Q: What does G0W0 from r2SCAN + r2SCAN relaxation energies give for interstitial F in ferroelectric LiTaO3 in R3c (remark: a lower state may be missing; the host's gap is unsure; the carriers probably lie mostly on the host's atoms; the guest may have taken a host atom's site; not converged with the cell's size; not checked against measurements)?
A: The trap level E_t − E_v (3+/2+) is 1.67 eV and the trap level E_t − E_v (2+/+) is 1.30 eV.

Q: What does RPBE//rev-vdW-DF2 give for an adlayer of atomic H on Hf/N-terminated HfN(100) (1.03 nm² cell) (remark: not checked against measurements; the program warned about an electronic state)?
A: The average formation energy per adsorbate at a coverage of 1.0 nm⁻², relative to gas-phase H2 is -0.36 eV, the average formation energy per adsorbate at a coverage of 3.9 nm⁻², relative to gas-phase H2 is -0.24 eV, the average formation energy per adsorbate at a coverage of 9.7 nm⁻², relative to gas-phase H2 is -0.16 eV, the average formation energy per adsorbate at a coverage of 11.7 nm⁻², relative to gas-phase H2 is -0.16 eV, the average formation energy per adsorbate at a coverage of 13.6 nm⁻², relative to gas-phase H2 is -0.17 eV and the average formation energy per adsorbate at a coverage of 15.6 nm⁻², relative to gas-phase H2 is -0.17 eV.